According to rev-vdW-DF2, the reaction Ru(Me-amd)2(CO)2* → Ru(Me-amd)(CO)2* + Me-amd* on Ru(10-15) (Me-amd: N,N'-dimethylacetamidinate) (remark: this method missed its lab check) has an activation energy from the adsorbed reactant of 0.14 eV and an apparent activation energy relative to the gas-phase reactant of -5.53 eV.
At the r²SCAN+rVV10//rev-vdW-DF2 level, the reaction SiCl* → Cl* + Si* on Ir(111) (remark: the same calculation in rev-vdW-DF2 missed its lab check) shows an activation energy from the adsorbed reactant of 1.12 eV.
According to RPBE//rev-vdW-DF2, B–N bond scission of BN* to B* + N* over Rh(211) has an activation energy from the adsorbed reactant of 1.09 eV.
According to optB88-vdW//rev-vdW-DF2, H loss from adsorbed MoO(NH<sub>2</sub>)Cl<sub>4</sub> to give MoO(NH)Cl<sub>4</sub>* and H* on β-Mo<sub>2</sub>N(001) with Mo/N termination (remark: the same calculation in rev-vdW-DF2 missed its lab check) has an activation energy from the adsorbed reactant of 1.21 eV.
At the optB88-vdW//rev-vdW-DF2 level, the reaction Mo(CH2CHCH2)Cp(CO)2* → Mo(CH2CHCH2)Cp(CO)* + CO* on Mo(110) precovered with 4.6 O per nm² (1.75 nm² cell) (remark: the same calculation in rev-vdW-DF2 missed its lab check on clean surfaces' barriers) shows an activation energy from the adsorbed reactant of 0.24 eV, an apparent activation energy relative to the gas-phase reactant of -4.07 eV and a ΔE<sub>a</sub>,app (covered − clean), with gas-phase reference states of 0.43 eV.
According to r²SCAN+rVV10//rev-vdW-DF2, SiF<sub>2</sub>* dissociation to SiF* and F* on NiSi(010) with mixed Ni/Si termination (indexed with b < a < c) (remark: the same calculation in rev-vdW-DF2 missed its lab check) has an activation energy from the adsorbed reactant of 0.25 eV and an apparent activation energy relative to the gas-phase reactant of -2.46 eV.
According to rev-vdW-DF2, the reaction Al(CH3CH(CH2)CH3)(iPr-amd)* → Al(iPr-amd)* + CH3CH(CH2)CH3* on Al-terminated θ-CuAl2(001) (iPr-amd: N,N'-diisopropylacetamidinate) (remark: this method missed its lab check; the saddle has no imaginary mode on a rigid slab) has an activation energy from the adsorbed reactant of 0.79 eV.